Simulation summary

When an F atom (in ClF2; bonded to Cl, and to In of the surface) of reacted ClF3 (split into ClF2 (on In and O) and F (on Zn)) on clean amorphous InGaZnO4 (surface coverage 0.86 nm⁻²) is calculated with r2SCAN+rVV10 (remark: one small patch, and a learned potential made the glass; other products may be lower), the F–Cl bond length is 1.96 Å, the F(adsorbate)-In(surface) bond distance is 2.16 Å and the height relative to the topmost heavy atom of the surface before adsorption is 0.5 Å. When an F atom (in a molecule with no bond to the surface; bonded to Cl) of intact adsorbed ClF3 on amorphous SiO2 bearing 4.1 OH groups per square nanometer (surface coverage 0.69 nm⁻²) is calculated with r2SCAN+rVV10 (remark: one small patch, and a learned potential made the glass; the surface is metastable, as it has a lower form), the F–Cl bond length is 1.62 Å and the height relative to the topmost heavy atom of the surface before adsorption is -0.7 Å. When an F atom (bonded to Cl, and to Hf of the surface) of intact adsorbed ClF3 on amorphous HfO2 with 6.7 OH per nm² (coverage 0.84 per nm²) is calculated with r2SCAN+rVV10 (remark: one small patch, and a learned potential made the glass; at best metastable, as a reacted form is lower), the F–Cl bond length is 1.84 Å, the F(adsorbate)-Hf(surface) bond distance is 2.37 Å and the height relative to the topmost heavy atom of the surface before adsorption is -1.3 Å.